DFT results

[DFT-r2SCAN] In7GaO12 in C2/c, neutral Ga vacancy, Ga-rich: formation energy of the unrelaxed defect = 11.42 eV, ΔM_net = 1 Bohr magnetons